DFT results

Formula & Case & Functional & Remark & E_seg vs. substitutional solute in bulk NiAl (E_seg < 0: segregation favored) [eV] \\
\hline
nickel substituting for aluminum at the Σ9 (221)[1-10] symmetric tilt grain boundary in CsCl-type NiAl & substituting on the most open Al site, one antisite atom per 0.74 nm² & r²SCAN & not checked against measurements & 0.24 \\